Hf3Os4Ga2 [I4/mmm] (reaction: uptake_O2) was studied in the RPA on a reaction (on r²SCAN's orbitals), where its exothermicity of O2 uptake (RPA) equals 9.89 eV per molecule.

Ag4Be8Si3O16 [P-3m1] was studied in HSE06, where its computed Eg (direct) equals 3.11 eV, its computed band gap including spin-orbit coupling equals 3.10 eV, its D_calc equals 5.13 g cm⁻³ and its ΔE vs. competing phases equals 172 meV per atom.

Within r2SCAN, cesium magnesium gold arsenide (Cs2MgAuAs) [P4/nmm] is found to have a net magnetic moment μ of 0.00 μB/atom.

Within r²SCAN+rVV10, strontium holmium telluride (SrHo2Te4) [R-3m] is found to have a D_calc of 6.34 g cm⁻³ and a ΔE vs. competing phases of 67 meV per atom.

Within r2SCAN, the (100) face of calcium copper oxide (CaCu2O2) [I4_1/amd] is found to have an E_vac − E_VBM of 3.97 eV.

silver gold niobium telluride (AgAu2NbTe4) [P-42m] was studied in HSE06, where its computed Eg (direct) equals 1.76 eV and its computed band gap including spin-orbit coupling equals 1.38 eV.

Within r²SCAN+rVV10, TlCoO2(OH)2 [Cm] is found to have a V/N of 9.8 Å3/atom.

Within r2SCAN, AlZr3Ti5WO20 [P-1] is found to have a bulk modulus of 188 GPa.

The (100) face of cesium lithium copper telluride (Cs8Li5Cu3Te8) [Pm] was studied in HSE06, as a correction to r²SCAN+rVV10 (remark: about 1.2 eV less on a face of like energy), where its ionisation energy calculated with HSE06 equals 3.15 eV and its HSE06 electron affinity of the most stable surface equals 0.82 eV.

LaThPd2As2O2 [P4mm] was studied in r2SCAN, where its V/N equals 18.0 Å3/atom.

Within r2SCAN, intermetallic Hf3Os2Au2 [I4/mmm] is found to have a shear modulus G of 83 GPa and a Young's modulus E of 220 GPa.

CuAl3As2Se2 [P-4m2] was studied in r2SCAN, where its static permittivity εs in the screened Coulomb potential of a point charge equals 9.6.

Cu2Sc5Te8 [R-3m] was studied in rev-vdW-DF2, where its ΔEf equals -0.94 eV/atom.

Within r2SCAN, Ba4GeO [I4mm] is found to have a net magnetic moment μ of 0.00 μB/atom.

Within r2SCAN, TlSbO3 [Fd-3m] is found to have a ΔEf of -1.32 eV/atom.

Within r²SCAN+rVV10, InBAs2 [I-42d] is found to have a ΔEf of -0.07 eV/atom.

NdBCTe [Cmce] was studied in r²SCAN+rVV10, where its ΔEf equals -0.86 eV/atom.

Na4V2O7 [P212121] was studied in r2SCAN, where its V/N equals 14.4 Å3/atom.

The (110) face of BeScB3O7 [C222_1] was studied in r2SCAN, where its surface energy equals 0.83 J/m^2.

yttrium platinum germanide (Y3Pt2Ge3) [Cmcm] was studied in r2SCAN, where its ΔEf equals -1.17 eV/atom.

Ba16Cu7ThHfTe7O48 [P4/mmm] was studied in r²SCAN+U (remark: the magnetic order is undecided), where its net magnetic moment μ equals 0.01 μB/atom.

Ca24Sn3PoO32 [Pm-3m] was studied in r2SCAN, where its bulk modulus equals 106 GPa.

iridium germanide (IrGe2) [Fm-3m] was studied in r2SCAN, where its bulk modulus equals 157 GPa.

Within HSE06, CaGe(BO3)2 [R-3] is found to have a computed band gap Eg of 6.70 eV.